At the revPBE level, c-HfO2 shows an energy difference ΔE with respect to the P21/c phase of 101.6 meV per atom.